Calculated properties

1. the reaction Co(CO)(NO)* → Co(NO)* + CO* on Al/Co-terminated CoAl(110) precovered with 11.0 O per nm², 0.91 nm² cell: rev-vdW-DF2 (remark: this method puts whole depositions too far uphill; the surface itself rearranges; the layer rearranges into a higher form than its reference, and a lower one may exist) reaction energy (each species adsorbed separately) -0.45 eV
2. reaction Ta(NH2)(Cp)* + H* → Ta(NH2)* + CpH* on N-terminated ε-TaN(10-11): RPBE//rev-vdW-DF2 (remark: this method puts whole depositions too far uphill) reaction energy (each species adsorbed separately) 1.59 eV
3. hydroxylated rutile SnO2(110) at terminal and bridging OH coverages of 4.7 and 4.7 per nm², reaction O-H* + Hf(NMe2)4 → O-Hf(NMe2)3* + HNMe2 (first ligand exchange), 1.29 nm² cell: r2SCAN+rVV10 (remark: not checked against measurements; sensitive to the slab's thickness) reaction energy (from the separated reactants to the adsorbed products, before desorption) -2.20 eV
4. Al(N(CH3)2)3I* → Al(N(CH3)2)2I* + N(CH3)2* on the Al-terminated D0₂₃ ZrAl3(110) surface: r2SCAN+rVV10//rev-vdW-DF2 (remark: this method puts whole depositions too far uphill) reaction energy (each species adsorbed separately) -1.39 eV
5. Si(111) with one H bonded to every outermost Si atom, etch step (*Si)SiF3 + F(g) → *Si• + SiF4(g) (F• breaking the last Si-Si back bond), 1.15 nm² cell: HSE06-D3(BJ)//r2SCAN+rVV10 with a CCSD(T) cluster correction (remark: not checked against measurements; its electronic state is in doubt) reaction energy (from the separated reactants to the adsorbed products, before desorption) -3.95 eV, desorption energy of the gaseous product 0.20 eV
6. α-AlF3(01-12) plus one AlF3 unit, ligand transfer F* + TiCl4 → Cl* + TiFCl3, which hands Cl to the added Al atom (originally bonded to 5 F; already with 2 Cl in place of as many F), 1.92 nm² cell: rev-vdW-DF2//r2SCAN+rVV10 (remark: not checked against measurements; other bonds change too; the product has a lower form) reaction energy (from the separated reactants to the separated products) 0.79 eV, desorption energy of the gaseous product 1.76 eV
7. elementary step CF3C(O)CHC(CF)O* → CF2C(O)CHC(CF)O* + F* on the Al/Cu-terminated θ-CuAl2(101) surface: optB88-vdW//rev-vdW-DF2 (remark: not checked against measurements) reaction energy (each species adsorbed separately) -0.73 eV
8. reaction TiCp2* → Ti(cyclo[CCHCHCHCH])(Cp)* + H* on Si-terminated TiSi(210) (axes b < c < a): RPBE//rev-vdW-DF2 (remark: this method puts whole depositions too far uphill; the surface itself rearranges; an adsorbate's ring lies on the surface, and has nearly left its metal) reaction energy (each species adsorbed separately) -0.15 eV
9. the reaction CN* → C* + N* on Ir(100): r2SCAN+rVV10//rev-vdW-DF2 (remark: not checked against measurements) reaction energy (each species adsorbed separately) -0.06 eV
10. reaction Ti(N(CH3)2)2Cl2* + Si* → Ti(N(CH3)2)2Cl* + SiCl* on Si/Ti-terminated Ti5Si3(0001): RPBE//rev-vdW-DF2 (remark: this method puts whole depositions too far uphill; the program warned about an electronic state) reaction energy (each species adsorbed separately) 0.01 eV
11. a-CaMgSi2O6, reaction Ca-O + NH3 → Ca-NH2 + H-O of one molecule with one Ca-O bond, at one 2.41 Å bond picked as typical, with the attacked Ca bonded to 7 O, and the leaving O to 1 Si and 3 Ca at angles of 98°, 101° and 161° to the bond: r2SCAN on r2SCAN+rVV10 geometries (remark: the same calculation in r2SCAN+rVV10 missed its lab check on reaction energies; a learned potential made the glass; other bonds change too; the search is unsure in glasses with a metal; the attacked bond doesn't fully break; includes a lasting rearrangement of the glass) reaction energy (from the free gas and the empty glass, negative if favourable) 1.63 eV
12. the reaction MoH2Cp2* → MoHCp2* + H* on Mo/Si-terminated tetragonal MoSi2(110): optB88-vdW//rev-vdW-DF2 (remark: this method puts whole depositions too far uphill) reaction energy (each species adsorbed separately) 0.32 eV
13. reaction Ni(iPr-dad)2* → Ni(CH3CH(CH2)NCHCHNCH(CH3)CH3)(iPr-dad)* + H* on Al-terminated NiAl(100), iPr-dad: 1,4-diisopropyl-1,4-diazabutadiene: RPBE//rev-vdW-DF2 (remark: this method puts whole depositions too far uphill) reaction energy (each species adsorbed separately) -3.34 eV
14. clean GaP(110), etch step (*F)(*PH)GaF2 → the surface without it + GaF3(g) (GaF3 leaving; once the site has reacted with 3 HF), 1.25 nm² cell: rev-vdW-DF2//r2SCAN+rVV10 (remark: not checked against measurements) reaction energy (to the separated products) 1.87 eV, desorption energy of the gaseous product 1.83 eV
15. the reaction Ti(CH3CH(CH3)O)4* → TiO(CH3CH(CH3)O)3* + CH3CHCH3* on N/Ti-terminated TiN(100): rev-vdW-DF2 (remark: this method puts whole depositions too far uphill) reaction energy (each species adsorbed separately) -0.27 eV
16. SiI3* → SiI2* + I* on the Si-terminated Mo5Si3(110) surface: RPBE//rev-vdW-DF2 (remark: not checked against measurements) reaction energy (each species adsorbed separately) -1.30 eV